{"formula": "adsorbed AlH2Cl on Ru(0001)", "xc": "rev-vdW-DF2", "vibrational zero-point energy change accompanying adsorption [eV]": 0.04, "net Bader charge of the adsorbate [e]": 0.50, "ΔΦ_ads at an area of 1.02 nm² per adsorbate [eV]": 0.33, "highest harmonic vibrational frequency of the adsorbate [cm-1]": 1712}
{"formula": "amorphous In-Ga-Zn oxide (In:Ga:Zn = 3:1:1)", "case": "hydroxyl's O at interstitial H (charge +1)", "xc": "LAK with a full core hole on r²SCAN geometries", "remark": "such values missed their lab check; a learned potential made the glass; some sites include a lasting rearrangement of the glass", "O K-edge XAS leading-edge position at a cross section of 0.25 Mb, averaged across 16 absorbing sites, with 1 eV broadening and energies calibrated to the measured ZnO peak [eV]": 533.24, "lowest site-resolved O K-edge NEXAFS onset (16 sites, threshold of 0.25 Mb, spectra broadened by 1 eV and calibrated to the experimental peak of ZnO) [eV]": 532.31, "O K-edge XAS leading-edge position at a cross section of 0.25 Mb, maximum over 16 absorbing sites, with 1 eV broadening and energies calibrated to the measured ZnO peak [eV]": 534.08, "1σ(E_onset) for O K-edge absorption over 16 sites [eV]": 0.41, "centre of gravity of the oxygen K-edge absorption spectrum over 528–548 eV, with 1 eV broadening and calibration to the measured peak of ZnO, averaged across 16 sites [eV]": 539.20, "minimum over 16 sites of the intensity-weighted mean energy of the O K-edge absorption in the 528–548 eV range, with 1 eV broadening and calibration to the measured ZnO peak [eV]": 538.70}